Simulation summary

## Ti5Nb2C6N [P1], neutral Ti vacancy (site 5 of 5), 28-atom cell, from the pure elements
optB86b-vdW results
remark: doubtful: it includes the strain energy of another functional's geometry
formation energy: 7.0 eV

## WMoPtAl9 [P312], neutral Al vacancy (site 3 of 4), 36-atom cell, from the pure elements
hybrid DFT (HSE06) results
remark: doubtful: it includes the strain energy of another functional's geometry
formation energy: 1.8 eV